{"formula": "alpha-LiGaO2", "sg": "R-3m", "xc": "r2SCAN+rVV10", "net magnetic moment [μB/atom]": 0.00}